Crystal	Space group	Method	Result
hexagonal KZnP	P6_3/mmc, No. 194	r2SCAN	average electron effective mass 0.19 m_0
Tl2AcAuTe3	R3m	r2SCAN+rVV10	atomic volume 35.1 Å^3/atom
orthorhombic TlAlO2	Pna2_1, No. 33	HSE06	theoretical band gap 3.62 eV
monoclinic LaBi2S4Br	C2/m, No. 12	r2SCAN+rVV10	min ω_opt(Γ) 19 cm^-1; maximum zone-center phonon frequency with LO-TO splitting 297 cm^-1; average frequency of the IR-active modes 27 cm^-1